crystal; symmetry; theory; remark; E_mix (ref. PdSeS and PtSeS, both P21/c) [meV atom⁻¹]
PdPtSe2S2; P-1, No. 2; DFT-PBE; doubtful: it includes the strain energy of another functional's geometry; -2.521